Calculations on the Mg_{Sn}^× defect (site 1 of 2) in Cs1 Mg1 Rb1 Sn1 (Amm2) (32-atom supercell) with r2SCAN yield a net spin moment of the cell of 2 μB and a largest spin moment on one atom of 0.155 μB.
Calculations on the I_{C}^× defect in Ba2 C1 I2 N2 (C2/m) (28-atom supercell) with PBEsol yield a net spin moment of the cell of 1 μB and a largest spin moment on one atom of 0.271 μB.
With r²SCAN+D3(BJ)-ATM, we obtain for the H_{i}^× defect in AgCN4H4 (P-1) (40-atom supercell) (remark: doubtful: the cell isn't fully relaxed) a net spin moment of the cell of 1 μB and a largest spin moment on one atom of 0.223 μB.
Calculations on a neutral Mg vacancy in MgS (F-43m) (54-atom cell) with SOGGA11 yield a net spin moment of the cell of 2 μB and a largest spin moment on one atom of 0.231 μB.
With r2SCAN, we obtain for the Ga_{As}^× defect (next to 1 Al and 3 Ga) in Al1 As2 Ga3 Sb2 (P1) (32-atom supercell) (remark: doubtful: the moment doesn't fit the electron count, so bands are partly filled on this k-mesh) a net spin moment of the cell of 0.845 μB and a largest spin moment on one atom of 0.117 μB.
With HLE17, we obtain for the Bi_{Sn} defect in O6 Sn1 Sr4 (R-3c) (1 out of 4) a net spin moment of the cell of 0.999 μB and a largest spin moment on one atom of 0.131 μB.
With r²SCAN+D3(BJ)-ATM, we obtain for the Nb_{Cu} defect in stannite-type Cu2ZnGeTe4 (1 out of 8) (remark: doubtful: the moment doesn't fit the electron count, so bands are partly filled on this k-mesh) a net spin moment of the cell of 0.818 μB and a largest spin moment on one atom of 0.844 μB.
With PBEsol, we obtain for Ge substituting for O (site 1 of 3) in alpha-MoO3 (Pnma) (8.33% Ge) (remark: doubtful) a net spin moment of the cell of 0.250 μB and a largest spin moment on one atom of 0.063 μB.